Computed values

According to HSE06 hybrid DFT, ordered Ba₀.₅Sr₀.₅BiO₃ (Cm) (remark: doubtful: the cell and its end members may not have kept one structure) has a ΔE_mix vs. C2/m BaBiO₃ and C2/m SrBiO₃ of 4.855 meV/atom.